DFT results

Calculations on Ta2O5 (Pbam) (+1.2% shear strain between [100] and [010]) with DFT-PBEsol yield an energy relative to the unstrained structure of 0.247 meV/atom and a σ_shear of 0.360 GPa.
Calculations on ordered Ga0.4Al0.6P0.2Sb0.8 (R3m, No. 160) (under biaxial strain of +2% in the (0001) plane, other dimensions fixed) with DFT-r2SCAN yield an energy relative to the unstrained structure of 9.345 meV/atom and a mean in-plane stress σ∥ (positive = tensile) of 2.670 GPa.
With DFT-PBEsol, we obtain for Ga7AlP3As5 (Cm) (+0.8% biaxial strain in the (001) plane) an energy relative to the unstrained structure of 1.010 meV/atom and a mean in-plane stress σ∥ (positive = tensile) of 1.124 GPa.
Calculations on Ge3N4 (I-43d) (-1.5% biaxial strain in the (110) plane) with MACE-MPA-0 (machine-learned potential) yield an energy relative to the unstrained structure of 6.090 meV/atom and a mean in-plane stress σ∥ (positive = tensile) of -5.609 GPa.